Simulation summary

I-42d CuInSe2(110) on F-43m InP(110) | r2SCAN+rVV10 with HSE06 band edges (remark: this method missed its lab check) | conduction band offset Ec(CuInSe₂) − Ec(InP): -0.41 eV
a-Hf₀.₉Mg₀.₁O₁.₃₈N₀.₃₅/SiGe gate stack | r2SCAN with hybrid band edges (remark: a learned potential made the glass; this method failed its lab check) | conduction band discontinuity (Hf₀.₉Mg₀.₁O₁.₃₈N₀.₃₅ relative to SiGe): 1.628 eV | valence band discontinuity (barrier for holes): 2.249 eV
Ta–InP(110) interface | r2SCAN | interface energy: -0.50 J m-2
Re(0001) bonded to SiO₂(0001) (quartz structure) | r2SCAN+rVV10 with HSE06 band edges | Schottky barrier height for electrons: 2.91 eV
a-Zr₀.₈Ta₀.₂O₂.₁/monolayer WS₂ gate stack | r2SCAN with hybrid band edges (remark: a learned potential made the glass; this method failed its lab check) | conduction band discontinuity (Zr₀.₈Ta₀.₂O₂.₁ relative to WS₂): 1.223 eV | valence band discontinuity (barrier for holes): 2.236 eV
Ni₃Se₂(10-11)/Ba₂PCl(10-14) interface | r2SCAN+rVV10 with HSE06 band edges (remark: this method failed a lab check: a barrier's change between two metals on one substrate) | Schottky barrier height for electrons: 1.17 eV | Schottky barrier height for holes: 0.65 eV
WS₂(0001)/AlPO₄(0001) heterojunction | r2SCAN+rVV10 with HSE06 band edges | valence band offset Ev(WS₂) − Ev(AlPO₄): 3.00 eV | conduction band offset Ec(WS₂) − Ec(AlPO₄): -3.34 eV
YNi–F-terminated diamond(100) interface | r2SCAN | interface energy: -3.42 J m-2